Calculated properties

thermal ALD of TaSi2 on Si-terminated TaSi2(10-12) from TaH3Cp2, then SiCl4, then H2 (doses: 10 Pa for 2 s then 100 Pa for 10 s then 100 Pa for 10 s, with 5 s purges) was studied in a mean-field microkinetic model on RPBE//rev-vdW-DF2 (worse than guessing on published processes) (remark: this model missed its lab check; the model has no sink for the precursor's carbon, so any that stays limits growth; saturation is unsure, as dense layers rebuild the surface; no growth of TaSi2; that may be false, as this functional puts deposition too far uphill), where its net Si growth per cycle (400 °C) equals 0.00 atoms/nm² and its net Ta growth per cycle (400 °C) equals 0.00 atoms/nm².

The Sn(S) defect in zinc-blende ZnS in F-43m was studied in HSE06 hybrid DFT (remark: the host's gap may be too narrow), where its transition level above valence band (0/-1) equals 2.32 eV, its transition level below conduction band (0/-1) equals 1.05 eV, its transition level above valence band (-1/-2) equals 3.04 eV and its transition level below conduction band (-1/-2) equals 0.34 eV.

Within rev-vdW-DF2, the band of the C-H stretch of CH bonded to two C and Ir (2 modes per cell) at the reacting site after the step Pt(MeCp)Me3 → Pt(MeCp)Me2* + Me* on bare Ir(111) (1.0 nm² cell) (remark: such values missed their lab check in r2SCAN+rVV10; other bonds also changed, which the equation doesn't show; the product may have lower forms) is found to have a harmonic wavenumber (intensity-weighted mean) of 2947 cm-1.

Within RPBE on rescaled r²SCAN geometries, an additional O atom in a-W50Si20N30 (in one cell, at the most stable site, with nearby atoms Si 1.65, W 2.00, W 2.15 Å away, without zero-point energy) (remark: not checked against measurements; a learned potential made the glass) is found to have a solution energy at the most stable site (per atom, from triplet O2 gas) of -2.67 eV.

Within HSE06 + one-dimensional multiphonon theory, the Ca(Al)–V(Al) pair in aluminum nitride (AlN) (spin magnetic moments of 2 and 1 μB in charge states -2 and -3, respectively, metastable in charge state -2) (remark: the pair isn't bound at some charges; the carrier changes its orbital on the way; from an extrapolated curve; other routes probably dominate; such values missed their lab check badly, and real capture can be far faster) is found to have a direct multiphonon capture cross-section at 300 K (hole capture at charge -3) of 6e-22 cm², a direct multiphonon capture cross-section at 150 K (hole capture at charge -3) of 4.5e-22 cm², a direct multiphonon capture cross-section at 450 K (hole capture at charge -3) of 1.9e-21 cm², a direct multiphonon capture coefficient at 300 K (hole capture at charge -3) of 5.6e-15 cm³/s and an activation energy of the capture cross-section near 300 K (hole capture at charge -3) of 0.05 eV.

the reaction Mo(acac)3* → Mo(acac)2* + acac* on Mo(110) precovered with 11.4 Si per nm² (1.75 nm² cell, acac: acetylacetonate) was studied in harmonic transition-state theory on r²SCAN+rVV10//rev-vdW-DF2 (remark: the same calculation in rev-vdW-DF2 missed its lab check on clean surfaces' barriers; the barrier may be far too high, as the path may not begin at the reactant's lowest pose; the path may rise further; only an estimate, as no saddle converged; may be too fast, as any rise to the separated fragments isn't counted), where its log10 of the forward rate constant in s⁻¹ (200 °C) equals -3.0, its log10 of the forward rate constant in s⁻¹ (300 °C) equals -0.1, its log10 of the forward rate constant in s⁻¹ (400 °C) equals 1.9 and its log10 of the reaction probability per collision from the gas (300 °C) equals -4.1.

Within HSE06 hybrid DFT, the La(Zr)–H(i) pair in ordered Hf0.5Zr0.5O2 in Pc (polar orthorhombic phase, Hf and Zr in alternate (001) planes, charge +1, spin 1/2, about C1 symmetry, nucleus: O with 1 Zr at 2.13 Å, 2 Hf at 2.15 to 2.24 Å and 1 La at 2.46 Å, 4.68 Å from the atom with the most spin) (remark: a lower, rearranged state exists) is found to have an isotropic ¹⁷O hyperfine coupling a of -3.48 MHz, an axial ¹⁷O hyperfine coupling b (A∥ = a + 2b) of -2.70 MHz, a quadrupole coupling eQVzz/h of ¹⁷O of -1.77 MHz, a field-gradient asymmetry η of 0.71, a net spin on the atom (in its Voronoi cell) of 0.015 electrons and a net s spin on the atom (in its PAW sphere) of 0.001 electrons.

Within HSE06 on r²SCAN geometries, InSb (F-43m) with Si on 3.12% of the In sites (4.5×10²⁰ cm⁻³) (periodic array of neutral dopants, at the undoped r2SCAN+rVV10 lattice, no spin-orbit coupling) (remark: not checked against measurements) is found to have a shift on doping of the lowest level into which the conduction band edge splits of -0.179 eV, a spectral weight of the lowest level into which the conduction band edge splits of 88 %, a shift on doping of the second-lowest level into which the conduction band edge splits of 0.516 eV and a spectral weight of the second-lowest level into which the conduction band edge splits of 9 %.

The band of the C-C stretch of CH bonded to two C (mixed with the bend of CH bonded to two C; the 2nd highest in wavenumber of 3 such; one mode per cell) at the reacting site after the step O-H* + SiPh(OMe)3 → O-SiPh(OMe)2* + MeOH on hydroxylated α-Al2O3(0001) slab bearing 15.3 bridging OH per square nanometer of surface (supercell cross-section 1.4 nm²) was studied in r²SCAN+rVV10 (remark: not checked against measurements; the product may have lower forms), where its infrared intensity (per cell, field normal to the surface) equals 0.0 km/mol.

Within ωB97M-V/SMD//B3LYP-D4 with no outer waters, [NbO(C10H13N2O8)(H2O)] in aqueous solution (distorted pentagonal bipyramidal, singlet, ligand bound by 2 amine N and 3 carboxyl O, protonated at carboxyl O; ligand, in any protonation state: ethylenediaminetetraacetate) is found to have a lowest Wiberg bond order from Nb to the ligand's carboxyl O of 0.42, a highest Wiberg bond order from Nb to the ligand's carboxyl O of 0.56, a lowest Wiberg bond order from Nb to the ligand's amine N of 0.37, a highest Wiberg bond order from Nb to the ligand's amine N of 0.41, a Wiberg bond order from Nb to oxo of 1.75 and a Wiberg bond order from Nb to water of 0.38.

Within r²SCAN+rVV10//rev-vdW-DF2, adsorbed Ru(acac)2(CO)2 → adsorbed Ru(acac)(CO)2 + adsorbed acac on Ru(10-15) pre-covered by B at 10.6 nm⁻² (1.69 nm² cell, acac: acetylacetonate) (remark: the same calculation in rev-vdW-DF2 missed its lab check on clean surfaces' barriers; the barrier may be too high, as the path starts above the reactants' lowest state; the surface itself rearranges; the search may have missed a lower arrangement of the layer; DFT didn't follow the whole path) is found to have an energy of the transition state relative to the gas-phase reactant of -2.76 eV.

The reaction S-S + HBr → S-Br + H-S of one molecule with one S-S bond in amorphous GeS2 (at one 2.06 Å bond picked as typical, with the attacked S bonded to 1 S and 1 Ge, and the leaving S to 1 S and 1 Ge at an angle of 94° to the bond) was studied in r²SCAN on r²SCAN+rVV10 geometries (remark: the same calculation in r2SCAN+rVV10 missed its lab check on reaction energies; a learned potential made the glass), where its reaction energy (from the free gas and the empty glass, negative if favourable) equals 0.37 eV.

Within r2SCAN meta-GGA, interstitial Ta in amorphous ZrB2 (relaxed from the largest voids, site-averaged) (remark: a learned potential made the glass) is found to have a Bader charge of Ta (at the easiest hop's saddle) of 0.66 e, a Bader volume of Ta (at the easiest hop's saddle) of 16.1 Å³, a magnetic moment of Ta (at the easiest hop's saddle) of 0 μB and a distance from Ta to its nearest atom (at the easiest hop's saddle) of 2.19 Å.

A surface Ga atom (bonded to 5 O; 1.7 Å below the adsorbate-free surface's top heavy atom) beside intact adsorbed hexafluoroacetylacetone (enol) on adsorbate-free β-Ga2O3(010) (θ = 0.73 nm⁻²) was studied in r²SCAN+rVV10 (remark: the surface is metastable, as it has a lower form; at best metastable, as a reacted form is lower; a bond of the surface opens), where its shortest bond length Ga-O equals 1.83 Å and its longest bond length Ga-O equals 2.05 Å.

Within r²SCAN+rVV10, a free-standing (101) slab of tetragonal (P42/nmc) HfO2 with 6 cation layers (indexed on a 3.6 × 3.6 × 5.2 Å cell, bare, doped with 1 N for O and 1 F for O per 45 Å² cell, dopants in the outermost cation layer) (remark: not checked against measurements; the doped film is only metastable) is found to have a mean change on doping in the bond vectors of cation layer 1 (counted from the face near the dopants) of 0.22 Å, a mean change on doping in the bond vectors of cation layer 2 (counted from the face near the dopants) of 0.08 Å, a mean change on doping in the bond vectors of cation layer 3 (counted from the face near the dopants) of 0.02 Å, a mean change on doping in the bond vectors of cation layer 4 (counted from the face near the dopants) of 0.01 Å, a mean change on doping in the bond vectors of cation layer 5 (counted from the face near the dopants) of 0.00 Å and a mean change on doping in the bond vectors of cation layer 6 (counted from the face near the dopants) of 0.01 Å.

Within HSE06 hybrid DFT, O on N's site with added H near the interface of pseudomorphic Al0.25Ga0.75N on GaN(0001) (distance from interface 1 4.2 Å, within GaN, (0001) Ga-face in contact with Al0.25Ga0.75N) (remark: one site in one model; this method missed its lab check) is found to have an isotropic Ga-69 hyperfine coupling of the atom with the most spin (charge state +1) of 861.9 MHz.

The band of the bend of CH bonded to two C and Hf (the 2nd highest in wavenumber of 6 such; 2 modes per cell) at the reacting site after the step O-H* + HfCp2Me2 → O-Hf(C5H5)2Me* + CH4 on (101) surface of α-cristobalite SiO2 with 4.9 Q³ silanols/nm² (supercell cross-section 1.6 nm²) was studied in GGA-PBEsol (remark: such values missed their lab check in r2SCAN+rVV10; the product may have lower forms), where its harmonic wavenumber (intensity-weighted mean) equals 1225 cm-1.

An ordered monolayer of the alcohol C10H5F17O (R-OH → RO* + ½ H2, R = 1H,1H,2H,2H-perfluorodecyl) on pristine Cu(111) (coverage 3.64 molecules nm⁻², 2 per surface cell) was studied in rev-vdW-DF2 (remark: this kind of calculation missed its lab check; such tilts were far too large), where its mean tilt of the tails from the surface normal equals 28.5 degrees.

ZrO2:La (Pca2₁, 6.25% cation-site substitution, 1.56% of O sites vacant for charge balance) ((111) film, +1% epitaxial strain, one Zr30La2O63 SQS supercell) was studied in r²SCAN+rVV10, where its mean polar displacement of the anions from their fluorite sites equals 0.264 Å.

initially bare Cu2O(111), after adsorbing 9.7 HCl per nm² (1.24 nm² cell) was studied in rev-vdW-DF2//r²SCAN+rVV10 (remark: a rebuilt layer, which a real surface needn't reach), where its shift of the vacuum level from the unmodified surface (against the potential deep in the slab) equals 0.40 eV.

An ordered monolayer of the thiol C10H5F17S (R-SH → RS* + ½ H2, R = 1H,1H,2H,2H-perfluorodecyl) on pristine Ti(0001) (coverage 3.37 molecules nm⁻², 1 per surface cell) was studied in optB88-vdW on rev-vdW-DF2 geometries (remark: not checked against measurements; r2SCAN+rVV10's magnetism here may be an artefact; without spin, though the layer may be magnetic), where its reaction energy per molecule (from the uncoated surface and the gas, negative if favourable) equals -3.83 eV.

interstitial H in amorphous In-Sn oxide (In:Sn = 9:1) (mean over sites) was studied in DD-PBE0 + transition-state theory with r²SCAN prefactors (remark: a learned potential made the glass; not checked against measurements), where its log10 of the lowest-barrier hop's rate per second (charge +1, the proton moves to another O, at 100 °C) equals 6.1, its log10 of the lowest-barrier hop's rate per second (charge +1, the proton moves to another O, at 250 °C) equals 8.0 and its log10 of the lowest-barrier hop's rate per second (charge +1, the proton moves to another O, at 400 °C) equals 9.1.

cyclo[CH(SiCl3)CHCHCHCH]* dissociating to (Cp)* + SiCl3* on the silicon/titanium-terminated C54-TiSi2(131) surface (axes a < b < c) was studied in harmonic transition-state theory on r²SCAN+rVV10//rev-vdW-DF2 (remark: the same calculation in rev-vdW-DF2 missed its lab check on barriers), where its log10 of the forward rate constant in s⁻¹ (200 °C) equals 7.4, its log10 of the forward rate constant in s⁻¹ (300 °C) equals 8.5, its log10 of the forward rate constant in s⁻¹ (400 °C) equals 9.3, its log10 of the backward rate constant in s⁻¹ (300 °C, per site at unit coverages) equals -10.5 and its log10 of the reaction probability per collision from the gas (300 °C) equals 0.0.

a single cobalt atom on the (0001) face of zinc was studied in r²SCAN+rVV10 (remark: the adatom is metastable, as it's lower once it enters or rearranges the surface; functionals disagree on its spin), where its distance to the nearest Zn atom (at its lowest site) equals 2.36 Å, its height above the clean surface's outermost atom (at its lowest site) equals 1.67 Å, its Bader charge (at its lowest site) equals 0.01 e and its magnitude of its Hirshfeld spin moment (at its lowest site) equals 2.17 μB.

Within rev-vdW-DF2, HI adsorbed on Si-terminated Mo3Si(110) precovered with 6.7 I per nm² (cell cross-section 1.35 nm^2) (remark: this method missed its lab check on clean surfaces) is found to have an adsorption energy (negative if bound) of -0.28 eV.

Within r²SCAN+rVV10//rev-vdW-DF2, the surface reaction HCHO* → CH2* + O* over Rh(111) in the presence of 1.9 adsorbed acac groups per nm² (1.57 nm² cell, acac: acetylacetonate) (remark: the same calculation in rev-vdW-DF2 missed its lab check on clean surfaces' barriers; the slab's lower magnetic state isn't used) is found to have an activation barrier from the adsorbed reactant of 1.17 eV and a reverse activation barrier from the separately adsorbed products of 1.44 eV.

An In atom (bonded to 5 O; 3.31 Å from the defect) at an O vacancy (charge +2; the missing O was bonded to 1 In and 3 Zn; nearest metals Zn at 2.0 Å, Zn at 2.2 Å, Zn at 2.5 Å, In at 2.6 Å and In at 3.3 Å) in amorphous In-Zn mixed oxide with a molar In-to-Zn ratio of 1:5 was studied in r2SCAN meta-GGA (remark: not checked against measurements; a learned potential made the glass; without the cell's charged background, about 0.2 eV higher per unit of positive charge; with the core hole its sign may differ), where its initial-state In 1s binding-energy shift (relative to its element's mean in the defect-free film) equals 0.21 eV and its initial-state In 1s binding-energy shift (relative to the same atom without the defect) equals 0.14 eV.

Within HSE06 hybrid DFT, interstitial H near the interface of HfO2 on GaAs(110) (1.7 Å into the amorphous HfO2 from interface 2, the lower (110) face of GaAs against HfO2, bonded to 1 O at charge +1, bonded to 1 Ga + 1 Hf at charge -1) (remark: one site in one model; a metastable level; the H stays a proton, with its electrons on the stack's own atoms; its depth differs with its charge; this method missed its lab check; includes rebonding) is found to have a mass-weighted displacement ΔQ between the charge states (0/-1) of 7.1 amu^½ Å.

A C atom (bonded to 3 H and C; 1.9 Å above the adsorbate-free surface's top heavy atom) of intact adsorbed Si(OEt)4 on adsorbate-free β-Si3N4(0001) (θ = 0.67 nm⁻²) was studied in r²SCAN+rVV10 (remark: the surface is metastable, as it has a lower form; partly dissociated, with a bond stretched by over 18%), where its shortest bond length C-H equals 1.09 Å, its longest bond length C-H equals 1.12 Å and its bond length C-C equals 1.51 Å.

Within r²SCAN+rVV10, a surface Ge atom (bonded to 3 O of the adsorbate; 2.4 Å above the adsorbate-free surface's top heavy atom) beside reacted RuO4 (split into GeHO3Ru (with GeH from the slab, on Ge) and O (on Ge)) on (2×1)-reconstructed Ge(100) surface with each dimer atom capped by one H (θ = 0.78 nm⁻²) (remark: other products may be lower) is found to have a shortest bond length Ge-O (to the adsorbate) of 1.85 Å and a longest bond length Ge-O (to the adsorbate) of 2.04 Å.

Within harmonic transition-state theory on optB88-vdW//rev-vdW-DF2, the reaction SiH3I* → SiH2I* + H* on Si-terminated Mo5Si3(110) (remark: the same calculation in rev-vdW-DF2 missed its lab check on barriers; it probably has a faster way to split; no saddle, as the path falls straight to the products) is found to have a log10 of the forward rate constant in s⁻¹ (200 °C) of 11.7, a log10 of the forward rate constant in s⁻¹ (300 °C) of 11.9, a log10 of the forward rate constant in s⁻¹ (400 °C) of 12.1, a log10 of the backward rate constant in s⁻¹ (300 °C, per site at unit coverages) of 5.0 and a log10 of the reaction probability per collision from the gas (300 °C) of 0.0.

the reaction Me-amd* → CH3CNCH3* + CH3N* on Al-terminated NiAl(100) (Me-amd: N,N'-dimethylacetamidinate) was studied in harmonic transition-state theory on optB88-vdW//rev-vdW-DF2 (remark: the same calculation in rev-vdW-DF2 missed its lab check on barriers), where its log10 of the forward rate constant in s⁻¹ (200 °C) equals 11.1, its log10 of the forward rate constant in s⁻¹ (300 °C) equals 11.5, its log10 of the forward rate constant in s⁻¹ (400 °C) equals 11.8 and its log10 of the backward rate constant in s⁻¹ (300 °C, per site at unit coverages) equals 7.1.